According to r²SCAN+D3(BJ), KLiTe (P4/nmm, No. 129) (ε_biax = +3% in the (001) plane) has an electron effective mass of 0.27 electron masses.

When Si3N4 (amorphous) is measured, the electron mass is 0.5 m_e (film, approximate value). According to PBE+D3, beta-Si3N4 (P63/m) (+0.75% shear strain between [11-20] and [1-100]) has an electron effective mass of 0.49 electron masses.

According to r²SCAN+rVV10, In₂Ga₂AlP₅ (R3m, No. 160) (-3.6% biaxial (0001) strain at constant perpendicular cell length) has an electron effective mass of 0.35 electron masses.

At the r²SCAN level, PbSnTi2O6 (P4/mmm) (remark: doubtful) shows an electron effective mass of 0.71 electron masses.